{"formula": "InGaPAs", "sg": "P2221", "xc": "PET-OMAD-S (machine-learned potential)", "bulk modulus B [GPa]": 64}
{"formula": "Mg3CdTeS3", "sg": "R3m", "case": "+1% uniaxial strain along [11-20], other dimensions held", "xc": "DFT-HSE06", "computed energy gap [eV]": 2.47}
{"formula": "Tl2SrSnTe4", "sg": "I-42m", "xc": "DFT-r2SCAN", "harmonic average of the effective mass of holes over crystal directions [mₑ]": 0.366}
{"formula": "tetragonal Sn2Ni", "sg": "I4/mcm", "xc": "r²SCAN+rVV10", "atomic volume [Å³ per atom]": 18.5}
{"formula": "SrLaGa2", "sg": "Amm2", "xc": "DFT-PBEsol", "E_form [eV atom⁻¹]": -0.47}
{"formula": "rhombohedral SnPb3Se3Te", "sg": "R3m", "case": "under biaxial strain of -1% in the (0001) plane", "xc": "PET-OMat-S (machine-learned potential)", "atomic volume [Å³ per atom]": 30.5}
{"formula": "orthorhombic SnCs2Sb2", "sg": "Ibam", "xc": "DFT-PBEsol", "harmonic average of the effective mass of holes over crystal directions [mₑ]": 0.702, "G_Hill [GPa]": 4.71, "VRH Young's modulus [GPa]": 12.71, "Poisson's ratio (Voigt–Reuss–Hill average)": 0.348, "polycrystalline longitudinal sound velocity [km/s]": 2.109, "vt (polycrystal) [km/s]": 1.017}
{"formula": "monoclinic Te4Sb3AsBr4", "sg": "Cm", "xc": "HSE06+D3(BJ)", "me* [mₑ]": 0.37}